ordered Hf₀.₂₅Ti₀.₇₅O₂ (C2/m), +3% uniaxial strain parallel to [010] by DFT (PBEsol) (remark: doubtful) => average electron effective mass 0.92 mₑ
PdAgSn₈ (C222) by DFT (PBE) => lowest zone-center optical phonon frequency (negative if imaginary) 30.30 1/cm
LiAl₂ (Fm-3m), using the AuAl₂ cell parameters by RPBE => calculated energy gap 0.00 eV
BiRuO₃ (R3c) by r2SCAN meta-GGA => average volume per atom 12.1 Å³/atom
LaLuGeI₂, atomically thin sheet, isotropic in-plane strain of -1.2% by DFT (PBEsol) => avg. NN distance r_NN 2.996 Å, thickness excluding van der Waals radii 7.230 Å, minimum distance from Ge to its nearest neighbors 2.839 Å, first-shell Ge bond distance (max.) 2.973 Å
CaF2-type cobalt disilicide, ε_biax = -1.6% in the (001) plane by vdW-DF2 => DOS near E_F (about ±0.2 eV) 0.388 states/eV per atom, mean magnitude of the group velocity on the Fermi surface 6.792 10⁵ m/s, strain energy per atom 3.005 meV atom⁻¹, mean in-plane stress (negative in compression) -2.381 GPa
TaNbCN (Pmm2) by DFT (PBEsol) => DOS near E_F (about ±0.2 eV) 0.507 states/eV per atom
In₂GaAlO₆ (P-6m2), -4.5% biaxial strain in (0001), no Poisson relaxation by HSE06@PBE => calculated minimum direct energy gap 4.270 eV
TiO (P42/mmc), at 10 GPa by DFT (PBE) => mean magnitude of the group velocity on the Fermi surface 2.140 10⁵ m/s
BiSbSeTe₂, atomically thin sheet, uniaxial strain of +1.5% in the sheet plane, transverse to the shortest primitive vector by r2SCAN meta-GGA => average electron effective mass 0.11 mₑ
AlInGa₆P₂As₆ (Cm), +1.5% shear deformation between [100] and [010] by SevenNet-l3i5+D3(BJ) (machine-learned potential) => strain energy per atom 0.521 meV atom⁻¹, shear stress 0.492 GPa
Sc₃YB₂N₆ (Cm), -3% biaxial strain in (100), no Poisson relaxation by DFT (PBEsol) => calculated energy gap 1.92 eV